Calculated properties

Within MACE-MPA-0 (machine-learned potential), orthorhombic TaNb2P3 (Fdd2, orthorhombic) is found to have an incompressibility of 212 GPa.
The (010) surface of Ni2PI (Cm) (3.7 Å film) was studied in DFT-LDA (remark: doubtful: it includes the strain energy of another functional's geometry), where its surface energy σ equals 0.6 J/m^2.
Within r2SCAN meta-GGA, a neutral Si-on-Pd antisite (Si_Pd) in trigonal Pt3Pd3GeSi2 (P31m, trigonal) (27-atom supercell, elemental reference states) (remark: doubtful: it includes the strain energy of another functional's geometry) is found to have a defect formation enthalpy ΔHf of 1.8 eV.
Within DFT (PBEsol), orthorhombic W2Si3Ge (Amm2, orthorhombic) is found to have an a-axis length of 4.570 Å, a b of 4.574 Å, a lattice parameter c of 7.917 Å, a mass density of 10.53 g/cm^3, an average nearest-neighbor distance ⟨dNN⟩ of 2.610 Å and a minimum nearest-neighbour distance of 2.590 Å.
Within MACE-MPA-0 (machine-learned potential), monoclinic Sn2Si7Ge (Cm, monoclinic) is found to have an E_form of 0.1 eV per atom.
monoclinic AlIn5P3As3 (Cm, monoclinic) was studied in DFT (PBE), where its mass density equals 4.761 g/cm^3, its average nearest-neighbor distance ⟨dNN⟩ equals 2.531 Å, its a-axis length equals 7.326 Å, its b equals 12.69 Å, its lattice parameter c equals 7.309 Å and its conventional unit-cell parameter β equals 109.4 °.
Within SevenNet-l3i5 (machine-learned potential), monoclinic In2Sc2GaAlN6 (Cm, monoclinic) is found to have a polycrystalline shear modulus in the Voigt-Reuss-Hill approximation of 51.56 GPa, a Hill-averaged Young's modulus of 137.8 GPa, a highest zone-center phonon frequency of the computed cell of 682.1 1/cm and a ΔH_mix relative to In2Ga3AlN6 (Cm) and In2Sc3AlN6 (Cm) of 2.599 meV per atom.
monoclinic InGa2Al3Sb6 (C2, monoclinic) was studied in PET-OMat-S+D3(BJ) (machine-learned potential), where its E_form equals -0.1 eV per atom.
Within r2SCAN+rVV10, a neutral Mo-on-Ta antisite (Mo_Ta) in trigonal TaMoS2Se2 (P3m1, trigonal) (24-atom simulation cell, -1.5% equibiaxial strain parallel to (0001)) is found to have an average DOS within approximately ±0.4 eV of the Fermi level of 0.290 states/eV per atom.
Within DFT (PBE), the (100) surface of orthorhombic MgSiN2 (Pna21) (5.3 Å film) is found to have an average nearest-neighbor distance ⟨dNN⟩ of 1.755 Å, a z_max − z_min of the slab's atomic positions of 3.570 Å and a minimum nearest-neighbour distance of 1.663 Å.
A Cl substitutional on C (Cl_C) in rhombohedral HfTaC2 (R-3m, rhombohedral) (1-in-14 replacement) was studied in r2SCAN+D3(BJ)-ATM, where its ΔE_sub equals 2.1 eV.
orthorhombic ZrTiNbN3 (Imm2, orthorhombic) was studied in PET-OMAD-S (machine-learned potential), where its polycrystalline shear modulus in the Voigt-Reuss-Hill approximation equals 133.3 GPa and its Hill-averaged Young's modulus equals 342.1 GPa.
Within rev-vdW-DF2, a nanosheet of monoclinic SnPtSe4 (P2/m, monoclinic) (1-layer slab) is found to have an ionization potential of 5.6 eV.
Within r2SCAN meta-GGA, a neutral As vacancy (site 4 of 4) in In5NAs4 (Cm) (30-atom cell) is found to have an average DOS within approximately ±0.4 eV of the Fermi level of 0.108 states/eV per atom.
Within LAK, rhombohedral Au6SbAsS6 (R3, rhombohedral) is found to have a reciprocal of the direction-averaged inverse hole effective mass of 0.695 mₑ.
Within DFT (PBEsol), the (11-20) face of WC-type tantalum nitride (5.9 Å thin film) is found to have an average nearest-neighbor distance ⟨dNN⟩ of 2.102 Å, a z_max − z_min of the slab's atomic positions of 4.179 Å and a minimum nearest-neighbour distance of 2.045 Å.